DFT results

gas-phase reaction of W(CO)<sub>5</sub> with SiH<sub>2</sub>Cl<sub>2</sub> giving the oxidative-addition product WH(SiHCl<sub>2</sub>)(CO)<sub>5</sub> / PW6B95-D3(BJ)//ωB97X-D3(BJ) (remark: the same calculation in ωB97M-V missed its lab check on transition metals' reaction enthalpies; the bond is only partly broken in the product) / reaction enthalpy at 298 K: -92.5 kJ/mol
bare MgO(100) surface, reaction Mg* + In(CH3)3(g) → [1 In in Mg's place, with 1 CH3 adsorbed]* + Mg(CH3)2(g) at a top Mg atom (originally bonded to 5 O), cell area 1.41 nm² / RPBE//r²SCAN+rVV10 (remark: not checked against measurements) / reaction energy of the conversion: 2.50 eV
B-doped layered hexagonal AlN (16.7% of cation sites, layers held flat), epitaxially strained to the (0001) plane of the wurtzite phase at -2% biaxial strain, single Al<sub>40</sub>B<sub>8</sub>N<sub>48</sub> SQS / DFT (r2SCAN) (remark: not checked against measurements) / lattice constant a: 2.961 Å / lattice constant c: 5.138 Å
monoclinic HfO<sub>2</sub>(-111) hydroxylated to 2.3 bridged and 2.3 terminal OH groups/nm², O atom (in C12H15HfO; bonded to H and Hf, and to Hf of the surface; donating an H bond to O) of the adsorbed product of the step O-Hf(MeCp)2(OMe)* + H2O → O-Hf(MeCp)2(OH)* + MeOH (earlier: Hf(MeCp)2Me(OMe) binds at O-H and loses Me as CH4), surface coverage 0.76 nm⁻² / r²SCAN on r²SCAN+rVV10 geometries (remark: the product may have lower forms) / Bader charge of O (ground state): -1.33 e / Bader charge of O (with the core hole, counting its charge): -0.88 e / adsorbate's gain of Bader electrons with the core hole (which overstates the charge transfer): 0.21
gaseous TaO2(OH)⁻, doublet, anion of: hydroxodioxotantalum / ωB97X-D3(BJ) / shortest Ta-O distance (center to ligand): 1.773 Å / longest Ta-O distance (center to ligand): 1.986 Å / smallest O-Ta-O angle: 114 degrees / largest O-Ta-O angle: 115 degrees
bare anatase TiO<sub>2</sub>(101) slab, ordered monolayer of the thiol C11H24S (R-SH → RS* + H*, R = undecyl, H* on a surface anion), surface density 5.17 molecules per nm², 2 in each cell / r²SCAN+rVV10 on rev-vdW-DF2 geometries (remark: not checked against measurements; protons moved, so the layer isn't quite the equation's product) / reaction energy per molecule (from the uncoated surface and the gas, negative if favourable): -1.73 eV
H⁺ release from [Co(NH<sub>3</sub>)(H<sub>2</sub>O)<sub>5</sub>]³⁺ to form [Co(NH<sub>3</sub>)(OH)(H<sub>2</sub>O)<sub>4</sub>]²⁺ in aqueous solution / PBE0-D3(BJ)/SMD//B3LYP-D4 with no outer waters and a literature proton hydration energy (remark: the same calculation in ωB97M-V/SMD missed its lab check; the method's mean absolute error on like measurements is 4.1 log units) / pKa at 25 °C: -3.9
molecular O<sub>2</sub> at an interstitial site in a-InGaZnO<sub>4</sub> generated with a cooling rate of 3 K/ps, void-adjacent sites (mean), Fermi energy at the CB minimum, w.r.t. O<sub>2</sub> gas / DD-PBE0 (remark: a learned potential made the glass; not checked against measurements, and a related check on crystals missed; without dispersion) / formation energy (charge 0): 1.12 eV / formation energy (charge -1): 0.06 eV / formation energy (charge -2): -0.77 eV
gaseous TaO2⁺, singlet, cation of: tantalum dioxide / ωB97X-D3(BJ) / zero-point energy: 0.155 eV
F⁻-induced scission of the Ge-H bond of GeH(GeH<sub>3</sub>)F-H (a Ge model cluster) in water, plus 3 explicit H2O, etchant conc. 1 M, proceeding associatively / PBE0-D3(BJ)/SMD//B3LYP-D4 (remark: this method missed its lab check; no saddle was found, so a constrained structure stands in for it; in ωB97M-V/SMD it lies below a neighboring minimum, so is no barrier from that side) / Gibbs energy of the first transition state relative to the separated reactants (Ge-F forms, 25 °C): 35.0 kJ/mol
single gas-phase pair of neutral Cd and Lu atoms, best candidate found for the electronic ground state / scalar-relativistic r²SCAN / highest occupied orbital energy (2.6 Å apart): -3.50 eV / highest occupied orbital energy (2.8 Å apart): -3.36 eV
gas-phase ion-pair formation e⁻ + GeMe(OH)2 → Ge(OH)2⁺ + CH3⁻ + e⁻ / PBE0-D3(BJ)//ωB97X-D3(BJ) (remark: not checked against measurements) / thermochemical threshold energy at 0 K: 10.72 eV
transition state 3 of the SiF<sub>3</sub>-OSi(OH)<sub>3</sub> + NH<sub>2</sub>O⁻ reaction in water (Si–O scission pathway, cluster model of SiO<sub>2</sub>), 3 further explicit waters, etchant at 1 mol/L, associative path; at this point: H transfer / B3LYP-D4/C-PCM / Si-O distance (bond to the leaving group): 1.737 Å / magnitude of the imaginary frequency: 876 cm-1
organosilicate glass (SiCOH) with two methyl groups to three Si (modelled as Si27C18O45H54), reaction Si-CH3 + CH3OH → Si-OCH3 + CH4 of one molecule with one Si-CH3 bond, mean over 3 typical bonds / PBE0-D3(BJ) on r²SCAN+rVV10 geometries (remark: barely checked against measurements; the glass is a bond-switching model; probably about 0.2 eV too low, to judge by coupled cluster on molecules) / transition-state energy (relative to the free gas and the empty glass): 1.89 eV / activation barrier (from the molecule's lowest state beside the bond): 2.15 eV
AlRh (Pm-3m, #221), Cu randomly substituted for Al, 24% of Al sites, equivalent to 11.8 per 100 total lattice sites / DFT (PBEsol) / root-mean-square displacement of the atoms from their lattice sites: 0.03 Å / largest principal strain against the perfect crystal at equal volume (in any cell, uncertain by up to 2 points): 0.1 %
elementary step SiF<sub>3</sub>N(CH<sub>3</sub>)<sub>2</sub>* → N(CH<sub>3</sub>)<sub>2</sub>* + SiF<sub>3</sub>* over the Si termination of C49-TiSi<sub>2</sub>(021) indexed with a < c < b / RPBE//rev-vdW-DF2 (remark: not checked against measurements) / reaction energy (each species adsorbed separately): -0.29 eV